Calculated properties

Q: What does r2SCAN give for Au$_{7}$Al$_{4}$S$_{10}$ (space group Ibam, #72)?
A: The bulk modulus B is 25 GPa.

Task: estimate the HSE06 result for Y$_{11}$AgNb$_{3}$ReO$_{28}$ (space group P1, #1).
Answer: calculated E$_{g}$ (with SOC) 1.83 eV, ρ$_{calc}$ 5.66 g/cc and decomposition energy ΔE$_{d}$ (compound minus competing phases) 37 meV atom⁻¹

Q: What does r2SCAN give for Sr$_{2}$RhH$_{6}$ (space group Fm$\bar{3}$m, #225)?
A: The ρ$_{calc}$ is 4.31 g/cc, the decomposition energy ΔE$_{d}$ (compound minus competing phases) is -12 meV atom⁻¹, the crystal binding energy relative to isolated atoms is 3.21 eV per atom and the DOS at the Fermi level is 0.15 per eV per atom.

Task: estimate the HSEsol result for Ag$_{16}$PbMg$_{7}$Ge$_{8}$Se$_{32}$ (space group P1, #1).
Answer: calculated band gap 1.13 eV

Task: estimate the r2SCAN result for Ba$_{3}$PtZrS$_{6}$ (space group Cc, #9).
Answer: formation enthalpy -1.94 eV per atom

Task: estimate the r2SCAN+rVV10 result for the (211) face of PbCdI₄ (lead cadmium iodide) (space group I4₁/a, no. 88).
Answer: surface energy 0.30 J/m2

Task: estimate the r2SCAN+U result for RbNiVO$_{4}$ (space group R$\bar{3}$, #148).
Answer: bulk modulus B 60 GPa

Q: What does r2SCAN give for α-hexacelsian (barium aluminosilicate)?
A: The weighted surface energy of the Wulff shape is 0.84 J/m2, the largest {hkl} Wulff area fraction is 69 %, the flatness of the minimum-surface-energy crystal shape is 1.54, the elongation of the equilibrium morphology is 1, the Wadell sphericity of the Wulff polyhedron is 0.83 and the E$_{form}$ (5 nm NP) is -3.161 eV per atom.

Task: estimate the r2SCAN+rVV10 result for a NaAlSnP$_{2}$(11$\bar{2}$0) slab (space group R3m, #160).
Answer: surface energy 0.94 J/m2

Q: What does r2SCAN give for D03 Ni$_{3}$Sn?
A: The ρ$_{calc}$ is 9.71 g/cc, the decomposition energy ΔE$_{d}$ (compound minus competing phases) is 56 meV atom⁻¹, the crystal binding energy relative to isolated atoms is 4.38 eV per atom and the DOS at the Fermi level is 0.65 per eV per atom.

Q: What does r2SCAN give for the (0001) surface of CoTi2S4 (space group P-3m1) (slab: large)?
A: The r2SCAN-calculated hydrogen adsorption energy ΔE_H is 0.46 eV, the r²SCAN adsorption energy of OH is 0.06 eV and the r2SCAN adsorption energy of H relative to that of OH is 0.40 eV.

Q: What does r2SCAN+D4 give for As7P (space group R3m)?
A: The calculated band gap is 0.00 eV.

Task: estimate the r2SCAN+U result for MgV$_{2}$Si$_{4}$O$_{10}$(OH)F (space group P$\bar{1}$, #2).
Answer: bulk modulus B 59 GPa

Q: What does r2SCAN give for GaTaO4 (space group Cmmm)?
A: The net magnetic moment μ is 0.00 μB/atom.

Task: estimate the r2SCAN+rVV10 result for Mg8SbTe6I (space group Pmn21).
Answer: net magnetic moment μ 0.00 μB/atom

Q: What does r2SCAN+rVV10 give for a Nb$_{3}$W$_{2}$Si$_{3}$C(132) slab (space group C2/m, #12)?
A: The WF is 4.48 eV.